Simulation summary

[r2SCAN] YGa3Ge (P21/m): density = 6.03 g/cm³, energy above competing phases = 83 meV/atom, cohesive energy = 3.69 eV/atom, states at Fermi level = 0.20 per eV per atom
[r2SCAN] BaMnTaN3 (Fddd): net magnetic moment = 0.0 μB per atom
[r2SCAN] CuGa2Si2N5 (Cmc21): formation energy = -0.8 eV per atom
[r2SCAN] Mg5O6V (P-3m1): density = 3.96 g/cm³, energy above competing phases = 6 meV/atom, cohesive energy = 5.37 eV/atom
[PBEsol] Ni3CuGe3Si (Pm): shear modulus = 53 GPa, Young's modulus = 142 GPa
[r2SCAN] FeMn2N2(110) surface (I4/mmm): surface energy = 0.9 J/m²
[r2SCAN] MnCo3 (Fm-3m), (110) surface: work function = 4.9 eV
[r2SCAN+rVV10] Cr2Mg2S5 (Pmc21): formation energy = -1.3 eV per atom